We ran r²SCAN on Ga solute atom at the Σ9 (221) symmetric tilt grain boundary about the [1-10] axis in body-centred cubic Mo (most stable solute configuration, Γ = 1/0.89 atoms/nm²) and found that its solute-to-nearest-Mo distance for the Ga solute is 2.45 angstrom, its Bader charge on the Ga solute atom is -0.45 e and its Voronoi cell volume of the Ga solute is 14.7 Å3.